crystal; space group; case; method; remark; result
amorphous HfO2 between Ti3AlC(001) electrodes; -; "O atom (bonded to 4 Hf at 2.09 to 2.55 Å and 1 Ti at 2.42 Å; 2.4 Å into the amorphous HfO2 from the electrode's outer plane) in a stack"; PBEsol ΔSCF on r2SCAN geometries; "atoms' shifts narrowly missed their lab check; one small model of the interface; the stack's own moments are left out; the shift's zero is unsure by a few tenths of an eV"; "O 1s binding energy shift relative to the average in amorphous HfO2 at 3 to 5.5 Å from the metal 0.77 eV; initial-state O 1s binding-energy shift, referenced to the average in the a-HfO2 at 3–5.5 Å from the metal 1.09 eV; final-state contribution to the O 1s core-level shift relative to the mean line in amorphous HfO2 3 to 5.5 Å from the metal -0.32 eV"
the gas-phase silylation AlCl3 + SiHCl3 → Al(SiCl3)Cl2 + HCl; -; -; ωB97X-D3(BJ); -; "ΔS‡ (298 K, 1 bar, singlet path, vs. separated reactants) -154.2 J/(mol K); ZPE(TS) − ΣZPE(isolated reactants) for the singlet path -7.2 kJ/mol"
diamond cubic Si; Fd-3m; B migration by the vacancy mechanism, path: the lowest for long-range travel, on Si's site, paired with a vacancy of Si, charge -1; DFT (PBEsol); "a rival form or path lies close; the same calculation in r2SCAN missed its lab check"; "lowest principal value of the elastic dipole difference, saddle point minus orientation-averaged ground state (positive = expansive) -20.1 eV; middle principal value of the elastic dipole difference between the transition state and the orientational average of the ground state, positive for expansion -6.8 eV; max. principal value of the migration dipole tensor, transition state minus orientational average of the ground state (> 0 for expansion) 2.4 eV"
rock salt GaN with Ca on 4.17% of the cation sites and Zr on 4.17% of the cation sites; -; stress-free, one quasi-random Ga44Ca2Zr2N48 cell; HSE06 on r2SCAN+rVV10 geometries; not checked against measurements; "valence band offset relative to the wurtzite phase (anion-aligned) 0.22 eV; shift of the conduction band minimum from its wurtzite-phase value, referenced to the anions -1.02 eV"